Within r2SCAN+rVV10, La1 O9 P3 (C222₁, orthorhombic) is found to have a separation between the STH level and the top of the valence band of 2.68 eV and a stabilisation energy of the self-trapped hole relative to the delocalised hole of 1.064 eV.
Within DFT (r2SCAN), Rb2 S4 Zn3 (Ibam, orthorhombic) is found to have a separation between the STH level and the top of the valence band of 0.90 eV and a stabilisation energy of the self-trapped hole relative to the delocalised hole of 0.15 eV.
Ca4 Li2 O13 Si4 (P1̄, triclinic) was studied in DFT (r2SCAN), where its separation between the STH level and the top of the valence band equals 2.70 eV and its stabilisation energy of the self-trapped hole relative to the delocalised hole equals 1.278 eV.
Li2 Mg1 O4 Zr1 (I4̄m2, tetragonal) was studied in r2SCAN+rVV10, where its separation between the STH level and the top of the valence band equals 2.18 eV and its stabilisation energy of the self-trapped hole relative to the delocalised hole equals 0.76 eV.
Cl9 Cs3 In2 (R3̄c, rhombohedral) was studied in DFT (r2SCAN), where its separation between the STH level and the top of the valence band equals 2.81 eV and its stabilisation energy of the self-trapped hole relative to the delocalised hole equals 1.08 eV.
SiC6As2H18Cl4 (P21/c) was studied in r2SCAN+rVV10, where its separation between the STH level and the top of the valence band equals 3.01 eV and its stabilisation energy of the self-trapped hole relative to the delocalised hole equals 0.874 eV.
delafossite YCuO₂ (R3̄m, rhombohedral) was studied in r2SCAN+rVV10, where its separation between the STH level and the top of the valence band equals 0.65 eV and its stabilisation energy of the self-trapped hole relative to the delocalised hole equals 0.15 eV.
La1 Na1 O6 Ti2 (R3, rhombohedral) was studied in DFT (r2SCAN), where its separation between the STH level and the top of the valence band equals 1.15 eV and its stabilisation energy of the self-trapped hole relative to the delocalised hole equals 0.341 eV.
Within DFT (r2SCAN), 3R-LaCuO₂ is found to have a separation between the STH level and the top of the valence band of 1.02 eV and a stabilisation energy of the self-trapped hole relative to the delocalised hole of 0.42 eV.
Within r2SCAN+rVV10, Bi3O2S3 (I4/mmm) is found to have a separation between the STH level and the top of the valence band of 0.25 eV and a stabilisation energy of the self-trapped hole relative to the delocalised hole of 0.021 eV.
Ga1 La3 O6 (Cmc2₁, orthorhombic) was studied in DFT (r2SCAN), where its separation between the STH level and the top of the valence band equals 1.92 eV and its stabilisation energy of the self-trapped hole relative to the delocalised hole equals 0.64 eV.
hexagonal ZnTiO₃ was studied in DFT (r2SCAN), where its separation between the STH level and the top of the valence band equals 0.93 eV and its stabilisation energy of the self-trapped hole relative to the delocalised hole equals 0.26 eV.
Within r2SCAN+rVV10, Al2 Ba1 O7 Sb2 (R32, rhombohedral) is found to have a separation between the STH level and the top of the valence band of 2.06 eV and a stabilisation energy of the self-trapped hole relative to the delocalised hole of 0.66 eV.
orthorhombic MgSiN2 (Pna21) was studied in DFT (r2SCAN), where its separation between the STH level and the top of the valence band equals 0.74 eV and its stabilisation energy of the self-trapped hole relative to the delocalised hole equals 0.12 eV.
alpha-quartz GeO2 (P3121) was studied in DFT (r2SCAN), where its separation between the STH level and the top of the valence band equals 2.14 eV and its stabilisation energy of the self-trapped hole relative to the delocalised hole equals 0.813 eV.
H1 In1 O4 Se1 (P1̄, triclinic) was studied in DFT (r2SCAN), where its separation between the STH level and the top of the valence band equals 1.93 eV and its stabilisation energy of the self-trapped hole relative to the delocalised hole equals 0.75 eV.
Within DFT (r2SCAN), Nd2Zr2O7 (Fd-3m) is found to have a separation between the STH level and the top of the valence band of 1.74 eV and a stabilisation energy of the self-trapped hole relative to the delocalised hole of 0.559 eV.
LiInSi2O6 (C2/c) was studied in DFT (r2SCAN), where its separation between the STH level and the top of the valence band equals 2.39 eV and its stabilisation energy of the self-trapped hole relative to the delocalised hole equals 0.93 eV.
Within DFT (r2SCAN), Bi1 Ca2 O6 Sc1 (P2₁/c, monoclinic) is found to have a separation between the STH level and the top of the valence band of 1.53 eV and a stabilisation energy of the self-trapped hole relative to the delocalised hole of 0.542 eV.
Al2 As2 O7 Sr1 (R32, rhombohedral) was studied in DFT (r2SCAN), where its separation between the STH level and the top of the valence band equals 2.42 eV and its stabilisation energy of the self-trapped hole relative to the delocalised hole equals 1.06 eV.
lizardite (Mg₃Si₂O₅(OH)₄) (P31m, trigonal) was studied in r2SCAN+rVV10, where its separation between the STH level and the top of the valence band equals 2.33 eV and its stabilisation energy of the self-trapped hole relative to the delocalised hole equals 0.929 eV.
Within DFT (r2SCAN), C3 O3 Rb1 (C2/m, monoclinic) is found to have a separation between the STH level and the top of the valence band of 1.04 eV and a stabilisation energy of the self-trapped hole relative to the delocalised hole of 0.468 eV.
Ho1 O6 Ta1 Ti1 (P2₁/c, monoclinic) was studied in DFT (r2SCAN), where its separation between the STH level and the top of the valence band equals 2.00 eV and its stabilisation energy of the self-trapped hole relative to the delocalised hole equals 0.654 eV.
As3 Cs1 O12 Zr2 (R3̄c, rhombohedral) was studied in DFT (r2SCAN), where its separation between the STH level and the top of the valence band equals 2.47 eV and its stabilisation energy of the self-trapped hole relative to the delocalised hole equals 0.916 eV.
ZnCN2 (I-42d) was studied in DFT (r2SCAN), where its separation between the STH level and the top of the valence band equals 0.81 eV and its stabilisation energy of the self-trapped hole relative to the delocalised hole equals 0.17 eV.
Within r2SCAN+rVV10, C6H10O2N2·H2O (P-1) is found to have a separation between the STH level and the top of the valence band of 0.92 eV and a stabilisation energy of the self-trapped hole relative to the delocalised hole of 0.349 eV.
Ba3 N2 O12 Si6 (P3̄, trigonal) was studied in DFT (r2SCAN), where its separation between the STH level and the top of the valence band equals 1.77 eV, its stabilisation energy of the self-trapped hole relative to the delocalised hole equals 0.71 eV and its depth of the self-trapped hole level on O equals 0.00 eV.
Within DFT (r2SCAN), Al1 Cl4 Cu1 (P4̄2c, tetragonal) is found to have a separation between the STH level and the top of the valence band of 0.68 eV and a stabilisation energy of the self-trapped hole relative to the delocalised hole of 0.26 eV.
BaNb3O7N (Cm) was studied in DFT (r2SCAN), where its separation between the STH level and the top of the valence band equals 1.37 eV and its stabilisation energy of the self-trapped hole relative to the delocalised hole equals 0.561 eV.
Within r2SCAN+rVV10, C₆H₆O₈N₄F₄ (P2₁/c, monoclinic) is found to have a separation between the STH level and the top of the valence band of 2.73 eV and a stabilisation energy of the self-trapped hole relative to the delocalised hole of 1.119 eV.
Within DFT (r2SCAN), scheelite HfGeO₄ is found to have a separation between the STH level and the top of the valence band of 1.56 eV, a stabilisation energy of the self-trapped hole relative to the delocalised hole of 0.50 eV and a depth of the self-trapped hole level on O of 1.56 eV.